DFT results

GGA-PBE run on GePb5C2 (space group R3m, rhombohedral) finished: volume = 26 Å³/atom
rev-vdW-DF2 run on plumbous oxide (PbO) (space group Cmce, orthorhombic) finished: theoretical density = 9.715 g/cm^3, mean nearest-neighbour (NN) spacing = 2.253 angstrom, a-axis lattice constant = 4.935 angstrom, b = 5.142 angstrom, lattice parameter c = 12.03 angstrom, mean Pb-site bond distance (CN = 4) = 2.423 angstrom; vs observed: PbO (red, P4/nmm): density 9.36 g/cm³ (298 K)
GGA-PBEsol run on Li2NbVF6 (space group R3, rhombohedral), +3.38% shear strain between [0001] and [11-20] (remark: doubtful) finished: directionally averaged hole effective mass (harmonic mean) = 2.952 m_e, strain energy Es = 1.397 meV/atom, shear stress σs = 1.345 GPa
PET-OMAD-S (machine-learned potential) run on CaAl2Ge2 (space group P-3m1), -0.8% uniaxial strain along [0001] finished: strain energy Es = 0.387 meV/atom, uniaxial stress σ (positive in tension) = -0.626 GPa
PET-MAD-S 1.6 (machine-learned potential) run on TiTaSi2 (space group Pmm2, orthorhombic) finished: G_VRH = 75.27 GPa, E_Hill = 192.6 GPa
LDA run on NbIrCo2 (space group P4/mmm, tetragonal) finished: volume = 12 Å³/atom
r²SCAN run on Cu2NiSe3 (space group P-6m2) (remark: doubtful: it includes the strain energy of another functional's geometry) finished: formation energy from the elements = -0.1 eV per atom
r²SCAN run on bismuth scandium oxide (BiScO3) (space group Pm-3m, cubic), at 5 GPa finished: lowest Γ-point phonon frequency excluding acoustic modes (imaginary reported as negative) = -242.5 cm⁻¹, direction-averaged optical dielectric constant = 9.193, zero-frequency electronic refractive index (directional average) = 3.032, birefringence Δn (ne − no) = 0.000
PET-OMat-S (machine-learned potential) run on Pr2V2O7 (space group Fd-3m, cubic) finished: G_VRH = 74.24 GPa, E_Hill = 194.9 GPa, elastic stiffness constant C11 = 278.9 GPa, elastic stiffness constant C12 = 120.6 GPa, elastic stiffness constant C44 = 71.13 GPa, ν_VRH = 0.313
r2SCAN+D4 run on ordered AlP0.5As0.5 (space group R3m, rhombohedral), -0.75% biaxial strain in the (0001) plane finished: calculated VBM–CBM gap = 1.7 eV
SevenNet-l3i5+D3(BJ) (machine-learned potential) run on Sn2GeSiO8 (space group Imm2), -2.4% biaxial strain in the (001) plane finished: volume = 10 Å³/atom
SevenNet-l3i5 (machine-learned potential) run on Mg2CdCaSe4 (space group Cm), +3% biaxial strain in the (001) plane, other dimensions held finished: strain energy Es = 14.31 meV/atom, direction-averaged in-plane stress σip (positive for tension) = 2.421 GPa